cubic bismuth magnesium telluride Bi2MgTe4(110) slab (space group Fd-3m, #227) / r2SCAN+rVV10 / E_surf: 0.4 J/m^2
Ni5Be6 (space group Immm), (013) surface, no spin / r2SCAN meta-GGA / E_surf: 2.5 J/m^2
CuAu-ordered copper aluminium disulphide(001) slab / r2SCAN+rVV10 / E_surf: 0.6 J/m^2
orthorhombic strontium beryllium titanium oxide Sr2BeTiO5(031) slab (space group Imma, #74) / r2SCAN meta-GGA / E_surf: 1.1 J/m^2
monoclinic AuGa15As15I(100) slab (space group Cm, #8) / r2SCAN meta-GGA (remark: may be polar) / E_surf: 0.6 J/m^2
orthorhombic ScAlGeO5(201) slab (space group Pbam, #55) / r2SCAN meta-GGA / E_surf: 1.4 J/m^2
Mg4ZnO5 (space group C2/m), (10-1) surface / r2SCAN+rVV10 / E_surf: 1.2 J/m^2
rhombohedral lanthanum protactinium carbide LaPaC2(01-18) slab (space group R-3m, #166) / r2SCAN+rVV10 / E_surf: 1.4 J/m^2
cubic intermetallic RuIr3Ga4(211) slab (space group Im-3m, #229) / r2SCAN meta-GGA / E_surf: 1.9 J/m^2
Ag3TaTe4 (space group Pm), (100) surface / r2SCAN meta-GGA / E_surf: 0.0 J/m^2
monoclinic HfSe2S(001) slab (space group P21/m, #11) / r2SCAN+rVV10 / E_surf: 0.2 J/m^2
cubic Sr3SbBr3(310) slab (space group Pm-3m, #221) / r2SCAN meta-GGA / E_surf: 0.4 J/m^2
W2FeNiB2 (space group Pmn21), (001) surface / r2SCAN meta-GGA / E_surf: 3.1 J/m^2
rhombohedral tin germanide SnGe6(2-1-13) slab (space group R-3, #148) / r2SCAN+rVV10 / E_surf: 1.2 J/m^2
trigonal magnesium hafnium nitride MgHfN2(01-11) slab (space group P3m1, #156) / r2SCAN meta-GGA (remark: may be polar) / E_surf: 1.7 J/m^2
hexagonal Li2H3IO6(11-20) slab (space group P63, #173) / r2SCAN+rVV10 / E_surf: 0.6 J/m^2